DFT-r2SCAN run on LaHgHfP3 (space group P21/m, #11) finished: theoretical density = 7.710 g/cc, ⟨d_NN⟩ = 2.604 Å, length of lattice vector a = 7.727 Å, lattice constant b = 3.826 Å, lattice constant c = 9.196 Å, β angle of the conventional unit cell = 104.6 degrees